Within PET-OMAD-S (machine-learned potential), the WPb2 (0001) surface in P6_222 (5.1 Å thick film) is found to have a surface energy of 0.57 J/m^2.
In experiments on WC (P-6m2), the mean surface energy is 2.8 J/m². Within GGA-PBE, the tungsten carbide (001) surface in Cmcm (4.5 Å thick film) (remark: doubtful: it includes the strain energy of another functional's geometry) is found to have a surface energy of 3.42 J/m^2.
Within GGA-PBE, the cubic gallium nitride (110) surface (11.3 Å thick film) is found to have a surface energy of 1.71 J/m^2.
Within GGA-PBEsol, the VNbO4 (100) surface in I-4m2 (5.8 Å thick film) is found to have a surface energy of 0.81 J/m^2.